Co₂AuCu₃Sn₆ in P312, trigonal by r2SCAN -> E_form 0.0 eV/atom
Ta₅WRu₄ in P4/mmm, tetragonal by MACE-MPA-0 (machine-learned potential) -> E_form -0.3 eV/atom
WMo₂Se₃Te₃ in Cm, monoclinic by rev-vdW-DF2 -> E_form -0.4 eV/atom
Tl2ZrBr6 in C2/m by HSE06 -> E_form -1.4 eV/atom
MgPdGa in P-62m, hexagonal by HSE06 (remark: doubtful: it includes the strain energy of another functional's geometry) -> E_form -0.7 eV/atom
SrBeSbH in P3m1, trigonal by r2SCAN -> E_form -0.7 eV/atom
Zr₆GeSb₂ in P-62m, hexagonal by HSE06 (remark: doubtful: it includes the strain energy of another functional's geometry) -> E_form -0.8 eV/atom
NaICl₂ in P6₃/mmc, hexagonal by HSE06 -> E_form -1.1 eV/atom
Mg₂ScZn in I4/mmm, tetragonal by r2SCAN+D3(BJ) (remark: doubtful: it includes the strain energy of another functional's geometry) -> E_form -0.2 eV/atom
InAlPSb in Cc, monoclinic by r2SCAN -> E_form -0.4 eV/atom
SnBiSe in P3m1, trigonal, two-dimensional crystal, 1-layer by PET-MAD-S 1.6 (machine-learned potential) (remark: doubtful: it includes the strain energy of another functional's geometry) -> E_form -0.2 eV/atom
K₂LiInAs₂ in Cmce, orthorhombic by HSE06 -> E_form -0.7 eV/atom
Na₃Li₂SbO₅ in Cm, monoclinic by SCAN (remark: doubtful: it includes the strain energy of another functional's geometry) -> E_form -1.9 eV/atom
IrCo in R-3m, rhombohedral by PBEsol -> E_form 0.1 eV/atom
NiOsAl₄B₄ in P4/m, tetragonal by r2SCAN -> E_form -0.2 eV/atom
In₄Bi₃SbO₈ in R-3m, rhombohedral by TM (remark: doubtful: it includes the strain energy of another functional's geometry) -> E_form -1.3 eV/atom